AlSb$_{4}$SnZr$_{10}$ (space group C2), neutral Zr vacancy (V$_{\mathrm{Zr}}$) (6-fold site), 32-atom cell, μ$_{i}$ = μ$_{i}$(pure element)
functional: r²SCAN+SOC
remark: doubtful: it includes the strain energy of another functional's geometry
E$_{f}$: 1.62 eV

TaNiSi (space group Pnma), (100) surface, 12.3 Å film
functional: r²SCAN+SOC
surface formation energy: 3.13 J m⁻²

Al$_{3}$HfTi$_{2}$Zr (space group Amm2)
functional: MS2
remark: doubtful: it includes the strain energy of another functional's geometry
energy relative to the composition-weighted average of Hf$_{2}$Ti$_{2}$Al$_{3}$ and Zr$_{2}$Ti$_{2}$Al$_{3}$ in their P6/mmm forms: 0.805 meV per atom

BPtRh$_{2}$Sc (space group P2/m), Ag on the Pt site (Ag$_{\mathrm{Pt}}$), 1 in every 6 substituted
functional: r²SCAN
substitution energy E$_{sub}$: 2.17 eV

(010) IrNiY$_{2}$ surface (space group Amm2), slab thickness = 3.9 Å
functional: HSE12s
remark: doubtful: it includes the strain energy of another functional's geometry
surface formation energy: 1.30 J m⁻²

Nb$_{2}$S$_{8}$TaW (space group R3m), neutral S vacancy (V$_{\mathrm{S}}$) (site 6 of 8), 36-atom cell, μ$_{i}$ = μ$_{i}$(pure element)
functional: SCAN+rVV10
remark: doubtful: it includes the strain energy of another functional's geometry
E$_{f}$: 2.51 eV

C$_{3}$Hf$_{2}$NTa$_{2}$ (space group Pmmm), neutral Ta on the Hf site (Ta$_{\mathrm{Hf}}$) (next to 4 C and 2 N), 32-atom host supercell
functional: r²SCAN
mean outward NN displacement Δr around the defect: -0.035 angstrom
largest displacement of a host atom: 0.035 angstrom

Cu$_{2}$Ga$_{2}$STe$_{3}$ (space group C2), Ag on the Cu site (Ag$_{\mathrm{Cu}}$), 1 in every 8 substituted
functional: r²SCAN+SOC
computed width of the largest electronic gap close to E$_{F}$: 0.655 eV
computed energy gap between occupied and unoccupied states: 0.655 eV